Calculated properties

wurtzite GaN in P63mc, Bi on Ga's site, charge +2 | r²SCAN | distance between Bi and its 3 nearest N neighbours: 2.11 angstrom | radial force constant k_r between Bi and each of its 3 nearest N neighbours: 13.5 eV/Å² | 4th shortest Bi–N interatomic distance: 2.12 angstrom | bond-stretching force constant k between Bi and its 4th closest N atom: 12.5 eV/Å²